Computed values

| Formula | Space group | Functional | E_f [eV per atom] |
|---|---|---|---|
| Ca4MoW2SeO16 | P2, monoclinic | PBEsol | -2.4 |